[HSE06] VMo7 (No. 123), chromium dopant on a vanadium site, 1-in-4 replacement: substitution energy E_sub = 1.91 eV
[HSE06+D3(BJ)] InSiTe3 (P-31m), Cd substituting for In, 1 in 6 (remark: doubtful: it includes the strain energy of another functional's geometry): substitution energy E_sub = 0.77 eV
[PBEsol] chalcopyrite ZnGeP2 (I-42d), Ru substituting for Zn, 1 in 8: substitution energy E_sub = 1.06 eV
[PBEsol] Rb2LiAlH6 (Fm-3m), K substituting for Rb, 1 in 8: substitution energy E_sub = -0.08 eV